Formula	Space group	Functional	Result
Ni$_{4}$CuGe	#12	r2SCAN	magnitude of C$_{Q}$(Ge) 16.6 MHz; highest-frequency Ge NQR line 2.77 MHz
La$_{2}$PdAu$_{3}$Sn$_{2}$	#156	r2SCAN	Drude plasma frequency 3.92 eV; root mean square (RMS) electron velocity on the Fermi surface 4.81 ×10⁵ m/s; ρ$_{0λ}$ product 18.1 ×10⁻¹⁶ Ω m²; ω$_{p}$,min 2.24 eV; max. plasma freq. 4.53 eV; resistivity–mean free path product along the best axis 14.1 ×10⁻¹⁶ Ω m²
KNaZnCl$_{4}$	#11	r²SCAN+rVV10	principal EFG component V$_{zz}$ at the K site -1.14 ×10²¹ V/m²; EFG asymmetry (K) 0.29; magnitude of C$_{Q}$(K) 1.67 MHz; highest-frequency K NQR line 0.845 MHz; principal EFG component V$_{zz}$ at the Na site -0.42 ×10²¹ V/m²; EFG asymmetry (Na) 0.93
Cu2ZnAlTe4	I-42m, No. 121	r²SCAN+rVV10	G 18.6 GPa; elastic modulus (E) 50.4 GPa; Poisson's ratio σ 0.35; ρ 5.68 g/cm3; modulus of hydrostatic compression 57.9 GPa; universal elastic anisotropy (A$_{U}$) 0.77